DFT results

HSE06 predicts that MnPt7Si2 (I4/mmm) (remark: not the ground state) has an electronic DOS in a window of about ±0.2 eV centered on the Fermi energy of 0.324 states/eV per atom, a spin polarization P close to the Fermi level of -15.31 % and a highest spin magnetic moment among all atomic sites of 4.439 μB.